Computed values

## InGaZnO4 (amorphous, low density, 5.53 g/cm³), Zn atom (bonded to 4 O at 1.89 to 2.03 Å), quenched sample no. 1, free of defects
DFT-r2SCAN results
remark: such values missed their lab check; a learned potential made the glass
⁶⁷Zn NMR quadrupolar coupling parameter C_Q: 21.2 MHz
electric-field-gradient (EFG) asymmetry η: 0.57